Simulation summary

At the ωB97M-V//ωB97X-D3(BJ) level, the fragmentation of gaseous Rh(CO)$_2$(NO) into Rh(CO)$_2$ and NO⁻ upon electron capture (remark: not checked against measurements; unsure, as CCSD(T) disagrees) shows a thermodynamic energy threshold E$_{thr}$ at 0 K of 1.48 eV. At the r²SCAN+rVV10//rev-vdW-DF2 level, O loss from adsorbed HCOOH to give CHOH* and O* on Mo(110) after preadsorption of 2.3 C5H5 per nm² (in-plane cell area 1.75 nm²) (remark: the same calculation in rev-vdW-DF2 missed its lab check on clean surfaces' barriers; the barrier may be too high, as the path starts above the reactants' lowest state; the clean surface's cell may differ in width) shows a transition-state energy relative to that on the clean surface, both referenced to the gas phase of 0.16 eV. According to r²SCAN+rVV10, polar orthorhombic (Pca21) Hf$_{0.5}$Zr$_{0.5}$O$_2$ with Ba on 3.12% of the cation sites and compensating vacancies on 1.56% of the O sites ((001)-oriented film, ε = 0% (biaxial), one Zr$_{16}$Hf$_{15}$BaO$_{63}$ special quasirandom structure, monodomain, x1 along the long cell axis, x3 along P referenced to fluorite) (remark: not checked against measurements) has an elastic stiffness C$_{11}$ of 371 GPa, an elastic stiffness C$_{22}$ of 364 GPa, an elastic stiffness C$_{33}$ of 366 GPa, an elastic stiffness C$_{23}$ of 119 GPa, an elastic stiffness C$_{13}$ of 109 GPa and an elastic stiffness C$_{12}$ of 139 GPa. At the HSE06 level, a vacancy of N in Si2N2O in Cmc21 (charge 0, spin 1/2, about C1 symmetry, nucleus: O with 2 Si at 1.63 to 1.64 Å, 3.88 Å from the atom with the most spin) (remark: a lower, rearranged state exists; the state is in doubt) shows a p-orbital spin population in the atom's PAW sphere of 0.009 electrons. At the a collision-limit estimate on CCSD(T)//PBE0-D3(BJ) level, the gas-phase reaction ReCp(C2Me2)(CO)2 → ReCp(CO)2 + butyne (C2Me2: 2-butyne, butyne: 2-butyne) (remark: not checked against measurements) shows an upper limit of log10 k∞ (k∞ in s⁻¹) at 200 °C of -3.9, an upper limit of log10 k∞ (k∞ in s⁻¹) at 300 °C of 0.1 and an upper limit of log10 k∞ (k∞ in s⁻¹) at 400 °C of 2.9. At the scalar-relativistic r²SCAN level, an isolated pair of neutral Be and Zn atoms (lowest electronic state found, spin-unrestricted) shows a ⟨S²⟩ value at R = 0.1 Å of 2.01, a ⟨S²⟩ value at R = 0.125 Å of 2.01, a ⟨S²⟩ value at R = 0.15 Å of 2.01, a ⟨S²⟩ value at R = 0.2 Å of 2.02, a ⟨S²⟩ value at R = 0.25 Å of 2.02 and a ⟨S²⟩ value at R = 0.3 Å of 2.02. At the r²SCAN+rVV10 level, the reaction Cl* + SiH4 → H* + SiH3Cl on dimerized (100) face of Si$_{0.5}$Ge$_{0.5}$ (2×1 reconstruction, every dimer atom singly Cl-terminated) (A = 1.22 nm² per cell) (remark: this method missed its lab check on barriers; one random arrangement of the alloy) shows an E$_a$ from the adsorbed state of 1.33 eV and a transition-state energy relative to the separated reactants of 1.20 eV. At the r2SCAN level, chromium interstitial at the 30° Shockley partial in silicon in Fd-3m, no. 227 (Burgers vector 1/6⟨112⟩, line along ⟨110⟩, glide plane (111), core structure: glide set, with its core atoms paired along the line, one defect per 15.4 Å of line) (remark: this method missed its lab check) shows a defect–dislocation interaction energy at defect charge q = +1, with attraction counted as positive of 0.41 eV.